DFT results

DFT (r2SCAN) predicts that a carbon interstitial defect in β-Si3N4 (total spin moment of 2 μB in the 0 charge state and 1 μB in the -1 charge state) (remark: the carrier changes its orbital on the way; from an extrapolated curve; such barriers missed their lab check, and real ones can be far lower) has a classical hole capture barrier at charge -1 from the configuration coordinate diagram of 0.05 eV. DD-r²SCAN predicts that Au on Hf's site in monoclinic HfO2 (P21/c) (net spin 1 μB at charge 0 and 0 μB at charge -1) (remark: one charge is never the lowest (negative U); such barriers missed their lab check, and real ones can be far lower) has a ΔE_b for electron capture, q = 0 (classical, from potential energy curves along the configuration coordinate) of 2.15 eV and a Marcus barrier height for electron trapping at the defect with charge 0 of 2.25 eV.